The Pb_{Bi} defect (site 2 of 4) in a sheet of ordered Bi2S0.5Se2.5 (sublattice concentration 1/8) was studied in DFT-PBEsol (remark: doubtful: the moment doesn't fit the electron count, so bands are partly filled on this k-mesh), where its net spin magnetization integrated over the cell equals 0.777 μ_B and its largest atomic spin magnetic moment equals 0.098 μ_B.